Computed values

compound  space group  theory  result
Ca2AgBiS4  Fmm2, No. 42  DFT (r2SCAN)  high-frequency dielectric constant 9.13; lattice contribution to the static dielectric constant 36.5; real part of the refractive index 3.02; double refraction 0.318; sub-gap reflectivity R 0.253; high-frequency polarizability α∞ 32.1 Å³ per formula unit
double perovskite Cs2NaBiF6  -  DFT (r2SCAN)  average vibrational frequency of the cesium atoms 61 cm⁻¹; average vibrational frequency of the sodium atoms 198 cm⁻¹; average vibrational frequency of the bismuth atoms 108 cm⁻¹; average vibrational frequency of the fluorine atoms 191 cm⁻¹